DFT results

* Eu5Nb4O16(AsO4) (C2/c, no. 15): DFT-r2SCAN energy of formation -2.99 eV per atom